Calculated properties

Task: estimate the DFT (PBEsol) result for P at the Σ19 (116)[1-10] symmetric tilt grain boundary in bcc Mo (1.63 solute atoms per nm²) (remark: the same calculation in r2SCAN missed its lab check).
Answer: segregation energy from its most stable site in bulk Mo (negative if bound) (most stable site) -2.38 eV